{"compound": "indium gallium zinc oxide", "space_group": "P2/m", "system": "(V_In + H_i) complex, Ga and Zn ordered in rows, charge -1, spin 1/2, on the In site with 6 O at a mean 2.19 Å, about Cs symmetry, nucleus: In with 6 O at 2.12 to 2.27 Å, 3.99 Å from the atom with the most spin, mean of 2 alike", "method": "HSE06", "remark": "the isotropic part lacks core polarization", "A(¹¹⁵In) principal value (smallest in magnitude) [MHz]": -2.80, "intermediate-magnitude principal value of the ¹¹⁵In hyperfine tensor [MHz]": -3.50, "largest-magnitude principal component of the indium-115 hyperfine interaction [MHz]": -3.59}
{"compound": "bixbyite In2O3", "space_group": "Ia-3", "system": "Cr on In's site, charge 0, spin 3/2, on the In site with 6 O at a mean 2.18 Å, about S6 symmetry, nucleus: In with 6 O at 2.13 to 2.23 Å, 3.31 Å from the atom with the most spin, mean of 6 alike", "method": "HSE06", "remark": "the isotropic part lacks core polarization", "A(¹¹⁵In) principal value (smallest in magnitude) [MHz]": 36.3, "intermediate-magnitude principal value of the ¹¹⁵In hyperfine tensor [MHz]": 36.4, "largest-magnitude principal component of the indium-115 hyperfine interaction [MHz]": 39.5}